Crystal	Symmetry	Method	Remark	Heat of formation [eV atom⁻¹]
Ba$_4$C$_3$Ir$_2$NPt$_2$	Fmmm	LAK	doubtful: it includes the strain energy of another functional's geometry	-0.4
CdLi$_2$Sb$_2$Zn	R3m	HSE	doubtful: it includes the strain energy of another functional's geometry	-0.5
MgPt$_2$W	P4/mmm	GGA-PBEsol	-	-0.5
WAl5	P6322	GGA-PBEsol	-	-0.2
Au2ZnGe	Fm-3m	GGA-PBEsol	-	0.0
HfPtSi	Imm2	GGA-PBEsol	-	-1.1
BaCa$_2$O$_3$	Immm	r²SCAN+rVV10	-	-3.0
CsSScTe	R3m	RPA@r²SCAN	-	-1.7